{"formula": "WRbCsO2F4", "sg": "Cm", "case": "temperature: 300", "xc": "Boltzmann equation in PET-MAD, on a structure that the potential relaxed and DFT didn't", "mean width of the phonons, as a share of their frequency, at 300 K by the Boltzmann equation in a learned potential [%]": 9.90}